First-principles data

compound, case, method, remark, result
a polycrystalline MnP-type NiSi interconnect line with a 0.5 nm nonconducting liner, "trench twice as deep as wide, 295 K, diffuse walls, grains as long as the conductor is wide", LAK + a Boltzmann-Landauer line model, not checked against measurements; some of the line model's inputs missed their lab checks; the grain boundaries' resistance may not be converged; the grain boundaries' resistance may depend on the cell, normalized line resistance R/L for a 8 nm trench width 5060 Ω/μm; normalized line resistance R/L for a 10 nm trench width 2560 Ω/μm; normalized line resistance R/L for a 15 nm trench width 787 Ω/μm; normalized line resistance R/L for a 20 nm trench width 354 Ω/μm; normalized line resistance R/L for a 50 nm trench width 33.9 Ω/μm
polycrystalline CsCl-type RuAl line with an insulating liner 1 nm thick, "trench twice as deep as wide, 295 K, diffuse walls, grains as long as the conductor is wide", PBEsol + a Boltzmann-Landauer line model, "not checked against measurements; some of the line model's inputs missed their lab checks; the grain boundaries' resistance may not be converged; a grain boundary is taken without spin, though a magnetic state lies lower; another form of a grain boundary would change it", normalized line resistance R/L for a 8 nm trench width 4050 Ω/μm; normalized line resistance R/L for a 10 nm trench width 1900 Ω/μm; normalized line resistance R/L for a 15 nm trench width 538 Ω/μm; normalized line resistance R/L for a 20 nm trench width 234 Ω/μm; normalized line resistance R/L for a 50 nm trench width 21.3 Ω/μm; normalized line resistance R/L for a 12 nm trench width 1060 Ω/μm
a polycrystalline fcc Cu interconnect line with a 1 nm nonconducting liner, "trench twice as deep as wide, 295 K, diffuse walls, no grain boundaries", PBEsol + a Boltzmann-Landauer line model, not checked against measurements; some of the line model's inputs missed their lab checks, normalized line resistance R/L for a 12 nm trench width 266 Ω/μm
polycrystalline C11b WSi2 interconnect line with a 1 nm nonconducting liner, "trench twice as deep as wide, 295 K, diffuse walls, grain length a third of the conductor's width", PBEsol + SOC + a Boltzmann-Landauer line model, not checked against measurements; some of the line model's inputs missed their lab checks; the grain boundaries' resistance may depend on the cell; the grain boundaries' resistance may not be converged; another form of a grain boundary would change it, normalized line resistance R/L for a 12 nm trench width 24300 Ω/μm
polycrystalline bcc W interconnect line with a 0.5 nm nonconducting liner, "trench twice as deep as wide, 295 K, diffuse walls, grains as long as the conductor is wide", PBEsol + a Boltzmann-Landauer line model, not checked against measurements; some of the line model's inputs missed their lab checks, normalized line resistance R/L for a 8 nm trench width 3040 Ω/μm; normalized line resistance R/L for a 10 nm trench width 1530 Ω/μm; normalized line resistance R/L for a 15 nm trench width 462 Ω/μm; normalized line resistance R/L for a 20 nm trench width 205 Ω/μm; normalized line resistance R/L for a 50 nm trench width 18.4 Ω/μm
polycrystalline L12 Al3Sc interconnect line with a 2 nm nonconducting liner, "trench twice as deep as wide, 295 K, diffuse walls, grains as long as the conductor is wide", r2SCAN + a Boltzmann-Landauer line model, not checked against measurements; some of the line model's inputs missed their lab checks; the grain boundaries' resistance may depend on the cell, normalized line resistance R/L for a 10 nm trench width 4710 Ω/μm; normalized line resistance R/L for a 15 nm trench width 1010 Ω/μm; normalized line resistance R/L for a 20 nm trench width 383 Ω/μm; normalized line resistance R/L for a 50 nm trench width 26.7 Ω/μm
polycrystalline bcc Mo interconnect line with a 1 nm nonconducting liner, "trench twice as deep as wide, 295 K, diffuse walls, grains as long as the conductor is wide", r2SCAN + a Boltzmann-Landauer line model, not checked against measurements; some of the line model's inputs missed their lab checks; the grain boundaries' resistance may not be converged, normalized line resistance R/L for a 8 nm trench width 3110 Ω/μm; normalized line resistance R/L for a 10 nm trench width 1470 Ω/μm; normalized line resistance R/L for a 15 nm trench width 421 Ω/μm; normalized line resistance R/L for a 20 nm trench width 184 Ω/μm; normalized line resistance R/L for a 50 nm trench width 17.1 Ω/μm; normalized line resistance R/L for a 12 nm trench width 826 Ω/μm
a polycrystalline fcc Ir interconnect line with a 1 nm nonconducting liner, "trench twice as deep as wide, 295 K, diffuse walls, grains as long as the conductor is wide", LAK + a Boltzmann-Landauer line model, not checked against measurements; some of the line model's inputs missed their lab checks; the functionals differ widely on the bulk resistivity, normalized line resistance R/L for a 8 nm trench width 2360 Ω/μm; normalized line resistance R/L for a 10 nm trench width 1150 Ω/μm; normalized line resistance R/L for a 15 nm trench width 350 Ω/μm; normalized line resistance R/L for a 20 nm trench width 160 Ω/μm; normalized line resistance R/L for a 50 nm trench width 17.1 Ω/μm; normalized line resistance R/L for a 12 nm trench width 664 Ω/μm
polycrystalline C54 TiSi2 interconnect line with a 1 nm nonconducting liner, "trench twice as deep as wide, 295 K, diffuse walls, no grain boundaries", r2SCAN + a Boltzmann-Landauer line model, not checked against measurements; some of the line model's inputs missed their lab checks, normalized line resistance R/L for a 12 nm trench width 857 Ω/μm
polycrystalline fluorite CoSi2 interconnect line with a 1 nm nonconducting liner, "trench twice as deep as wide, 295 K, diffuse walls, no grain boundaries", LAK + a Boltzmann-Landauer line model, not checked against measurements; some of the line model's inputs missed their lab checks, normalized line resistance R/L for a 12 nm trench width 724 Ω/μm
polycrystalline θ-CuAl2 interconnect line with a 1 nm nonconducting liner, "trench twice as deep as wide, 295 K, diffuse walls, no grain boundaries", PBEsol + a Boltzmann-Landauer line model, not checked against measurements; some of the line model's inputs missed their lab checks, normalized line resistance R/L for a 12 nm trench width 450 Ω/μm